Simulation summary

* GaP (P42/mnm), (100) surface, 13.3 Å film: r2SCAN specific surface energy 0.59 J/m2; vs measured: GaP (F-43m): surface energy = 2.6 J/m² (single crystal, (100) face, indentation bend fracture)
* Hf2NbGa, (110) film, about 7 Å thick: LDA density of states N(E) averaged over approximately E<sub>F</sub> ± 0.2 eV 1.054 states/eV per atom
* Mg<sub>3</sub>RhPt<sub>2</sub> (P-3m1), Cd<sub>Mg</sub> defect (next to 4 Pt and 4 Rh), 1 in 24: LDA (remark: doubtful: it includes the strain energy of another functional's geometry) ΔE<sub>sub</sub> 1.03 eV
* TiSnPtS<sub>6</sub> (R3): HSEsol calculated minimum vertical band gap 1.759 eV, harmonic mean of the directional hole effective masses 0.910 m_e
* (110)-oriented Y<sub>3</sub>Co<sub>2</sub>Zn surface (P4/mmm), 7.1 Å film: r2SCAN (remark: doubtful: it includes the strain energy of another functional's geometry) specific surface energy 1.39 J/m2
* Mo<sub>6</sub>IrPt (Pm-3), Fe<sub>Ir</sub> defect, 1 in 4: r2SCAN lattice parameter along the a axis 4.976 Å, avg. dopant–NN distance (12 neighbors) 2.739 Å, change in average atomic volume -0.439 %
* Cd2Hg2ZnS5 (Cm), (010) surface, 8.1 Å film: r2SCAN ionization energy 6.08 eV
* CuCoSnS<sub>4</sub> (Imma), Al<sub>Co</sub> defect, 1 in 4: HSE06 (remark: doubtful: it includes the strain energy of another functional's geometry) ΔE<sub>sub</sub> -1.81 eV
* MoSeTe (P-3m1), neutral V<sub>Te</sub> defect (site 2 of 2), 36-atom cell: M06 calculated largest spacing between adjacent energy levels near the Fermi level 1.149 eV, calculated electronic gap between occupied and empty levels 1.149 eV
* Ba<sub>3</sub>Sc<sub>2</sub>NbO<sub>9</sub> (P-3m1), neutral V<sub>Ba</sub> defect (site 1 of 2), 30-atom cell: OFR2 density of states N(E) averaged over approximately E<sub>F</sub> ± 0.4 eV 0.706 states/eV per atom
* GaAl<sub>3</sub>As<sub>4</sub> (Cm), neutral Al<sub>As</sub> defect (site 1 of 8), 32-atom cell, from the pure elements: r²SCAN+D4 (remark: doubtful) defect formation energy 3.93 eV
* (10-10)-oriented Y<sub>3</sub>PtAu<sub>2</sub>In<sub>3</sub> surface (P-62m), 19.9 Å film: HSE06 (remark: doubtful: it includes the strain energy of another functional's geometry) specific surface energy 1.42 J/m2
* (001)-oriented LiAlSi<sub>2</sub>O<sub>6</sub> surface (C2/c), 9.8 Å film: v2-sregTM calculated bandgap 3.42 eV
* Ni<sub>2</sub>AuSn<sub>2</sub>Sb<sub>2</sub> (R-3m): r2SCAN average volume per atom 20.2 Å^3/atom
* (10-10)-oriented CaAuAl surface (P-62m), 18.5 Å film: HSE06 (remark: doubtful: it includes the strain energy of another functional's geometry) specific surface energy 0.85 J/m2
* Ti<sub>2</sub>Sn (P6<sub>3</sub>/mmc), Lu<sub>Ti</sub> defect (11-fold site), 25% Lu: HSE06 density of states N(E) averaged over approximately E<sub>F</sub> ± 0.4 eV 0.664 states/eV per atom
* Zn<sub>2</sub>SiGeP<sub>4</sub> (Pm): PBEsol density of states N(E) averaged over approximately E<sub>F</sub> ± 0.4 eV 0.142 states/eV per atom
* MgCd<sub>7</sub>S<sub>4</sub>Se<sub>4</sub> (P1): M06-SX calculated largest spacing between adjacent energy levels near the Fermi level 2.089 eV, calculated electronic gap between occupied and empty levels 2.089 eV
* MgAs2P2 (P21/c): SCAN+rVV10 (remark: doubtful: it includes the strain energy of another functional's geometry) E<sub>f</sub> -0.30 eV/atom
* Hf<sub>3</sub>Si<sub>2</sub> (P4/mbm), Cd<sub>Hf</sub> defect (4-fold site), 8.33% Cd: PBEsol density of states N(E) averaged over approximately E<sub>F</sub> ± 0.4 eV 0.532 states/eV per atom
* α-quartz SiO<sub>2</sub> (P3<sub>2</sub>21), Mg<sub>Si</sub> defect, 1 in 9: TPSS cell spin magnetic moment 2 μ_B, largest on-site spin moment 0.389 μ_B
* (010)-oriented K<sub>2</sub>N<sub>2</sub>F surface (C2/m), 3.8 Å film: HSE06 (remark: doubtful: it includes the strain energy of another functional's geometry) specific surface energy 0.22 J/m2
* SiGe (P1), neutral V<sub>Si</sub> defect (site 1 of 7), 28-atom cell: mBEEF (remark: doubtful: a label or description may not fit the structure that was computed) calculated electronic gap between occupied and empty levels 0.000 eV
* (10-10)-oriented Cd<sub>6</sub>S<sub>2</sub>Se<sub>3</sub>Te surface (P31m), 19.3 Å film: r2SCAN ionization energy 5.97 eV